Simulation summary

compound, system, method, remark, result
CHCHCHCH on Al-terminated Ni₂Al₃(101̄1), -, rev-vdW-DF2, -, net Bader charge of the adsorbate -2.55 e; work function change upon adsorption at one adsorbate per 1.21 nm² 0.17 eV; highest-frequency harmonic mode of the adsorbate 3046 1/cm
ligand-exchange intermediate for Co(CH₂CHCH₂)(CO)₃(g) + TiCl₄(g) → CoCl(CO)₃(g) + Ti(CH₂CHCH₂)Cl₃(g), "on the singlet surface, new bonds made with the old ones still present", PBE0-D3(BJ)//ωB97X-D3(BJ) (ωB97X-V for some structures), not checked against measurements, relative enthalpy ΔH at 298 K (isolated reactants taken as zero) 38.0 kJ mol⁻¹